DFT results

1. Al3NiHf2 (#194): r²SCAN ΔHf -0.58 eV/atom
2. AgPdTi (#107): r²SCAN ΔHf -0.34 eV/atom
3. Cs2RbAgBr5 (Cmc21): r2SCAN+rVV10 ΔHf -1.45 eV/atom
4. Pt3Ir2Rh4 (#12): r²SCAN ΔHf 0.00 eV/atom
5. Pd2ZrLaSb2 (#164): r²SCAN ΔHf -1.02 eV/atom
6. Zn2NaRbF6 (#123): r²SCAN ΔHf -2.76 eV/atom
7. Sn2Au (#140): r²SCAN ΔHf 0.04 eV/atom; vs experimental value: Sn2Au (ε, orthorhombic, Pbca): formation enthalpy -42.5 kJ/mol
8. HgNaBrF2 (#11): r2SCAN+rVV10 ΔHf -1.81 eV/atom
9. Hf4Ni3Rh (Pmm2): r²SCAN ΔHf -0.59 eV/atom
10. AgSc6Te2 (#62): r²SCAN ΔHf -0.68 eV/atom
11. Gd3CsCCl6 (#12): r2SCAN+rVV10 ΔHf -2.28 eV/atom
12. NpPtSr2O6 (#12): r²SCAN ΔHf -2.70 eV/atom
13. C30H30Dy2N2O16 (#2): r2SCAN+rVV10 ΔHf -0.66 eV/atom
14. Bi3SnSb4 (#38): r2SCAN+rVV10 ΔHf 0.01 eV/atom
15. PtMgPr (#189): r²SCAN ΔHf -0.93 eV/atom
16. RhFeCuO4 (#91): r2SCAN+U ΔHf -1.16 eV/atom